Calculated properties

Mo diffusion along the Σ3(112)[1-10] symmetric tilt GB in bcc W / PBEsol (remark: the same calculation in r2SCAN missed its lab check) / segregation energy from the energetically most favorable site in bulk tungsten (negative if exothermic): -0.04 eV